Simulation summary

PBEsol gives Ba$_{2}$FeO$_{4}$ (I4/mmm) a lowest principal resistivity ρ$_{min}$ at 300 K (phonon scattering only) of 71.43 micro-ohm cm, a mean spin polarization of the phonon-limited electrical conductivity of -2 %, an absolute value of the average spin polarisation of the phonon-limited current of 2 % and a highest spin polarisation of the phonon-limited conductivity along any direction of 92 %.

r2SCAN predicts that CaGaN (P4/nmm) has a lowest principal resistivity ρ$_{min}$ at 300 K (phonon scattering only) of 9.93 micro-ohm cm, a ratio of the largest to the smallest principal resistivity of 8.90, an electrical resistivity due to phonon scattering at 77 K, calculated with Ziman's formula and the r2SCAN functional of 2.31 micro-ohm cm, a r2SCAN relative temperature coefficient of the electron-phonon resistivity, d(ln ρ)/dT, at 300 K of 0.377 % per K, an electron transport lifetime τ$_{tr}$ at 300 K (Drude model, r2SCAN) of 19.5 fs and a r2SCAN plasma frequency of 4.22 eV.

PBEsol predicts that PbSc$_{3}$Te$_{6}$ (C2/m) has a lowest principal resistivity ρ$_{min}$ at 300 K (phonon scattering only) of 33.44 micro-ohm cm, a ratio of the largest to the smallest principal resistivity of 71.63, a ρ$_{ph}$(77 K) from Ziman's resistivity formula of 9.59 micro-ohm cm, a phonon-limited (1/ρ)(dρ/dT) at T = 300 K of 0.352 % per K, an electron mean free time in the Drude model at 300 K of 18.1 fs and a PBEsol plasma energy of 2.32 eV.

PBEsol gives FeMnNiSi (F$\bar{4}$3m) a lowest principal resistivity ρ$_{min}$ at 300 K (phonon scattering only) of 17.38 micro-ohm cm, a mean spin polarization of the phonon-limited electrical conductivity of 76 %, an absolute value of the average spin polarisation of the phonon-limited current of 76 % and a highest spin polarisation of the phonon-limited conductivity along any direction of 76 %.

PBEsol predicts that B$_{8}$Mg$_{3}$Sc (P6/mmm) has a lowest principal resistivity ρ$_{min}$ at 300 K (phonon scattering only) of 7.99 micro-ohm cm, a ratio of the largest to the smallest principal resistivity of 3.58, a ρ$_{ph}$(77 K) from Ziman's resistivity formula of 0.21 micro-ohm cm, a phonon-limited (1/ρ)(dρ/dT) at T = 300 K of 0.609 % per K, an electron mean free time in the Drude model at 300 K of 16.8 fs and a PBEsol plasma energy of 5.26 eV.

r2SCAN predicts that BiRh$_{6}$Sn$_{5}$ (P31m) has a lowest principal resistivity ρ$_{min}$ at 300 K (phonon scattering only) of 9.08 micro-ohm cm, a ratio of the largest to the smallest principal resistivity of 9.29, an electrical resistivity due to phonon scattering at 77 K, calculated with Ziman's formula and the r2SCAN functional of 4.33 micro-ohm cm, a r2SCAN relative temperature coefficient of the electron-phonon resistivity, d(ln ρ)/dT, at 300 K of 0.349 % per K, an electron transport lifetime τ$_{tr}$ at 300 K (Drude model, r2SCAN) of 12.8 fs and a r2SCAN plasma frequency of 4.14 eV.

r2SCAN predicts that Hf$_{6}$O (P$\bar{3}$1c) has a lowest principal resistivity ρ$_{min}$ at 300 K (phonon scattering only) of 51.69 micro-ohm cm, a ratio of the largest to the smallest principal resistivity of 1.50, an electrical resistivity due to phonon scattering at 77 K, calculated with Ziman's formula and the r2SCAN functional of 12.67 micro-ohm cm, a r2SCAN relative temperature coefficient of the electron-phonon resistivity, d(ln ρ)/dT, at 300 K of 0.351 % per K, an electron transport lifetime τ$_{tr}$ at 300 K (Drude model, r2SCAN) of 12.7 fs and a r2SCAN plasma frequency of 2.41 eV.

PBEsol predicts that KCu4S3 (P4/mmm) has a lowest principal resistivity ρ$_{min}$ at 300 K (phonon scattering only) of 46.73 micro-ohm cm, a ratio of the largest to the smallest principal resistivity of 5.64, a ρ$_{ph}$(77 K) from Ziman's resistivity formula of 11.75 micro-ohm cm, a phonon-limited (1/ρ)(dρ/dT) at T = 300 K of 0.357 % per K, an electron mean free time in the Drude model at 300 K of 14.8 fs and a PBEsol plasma energy of 2.27 eV.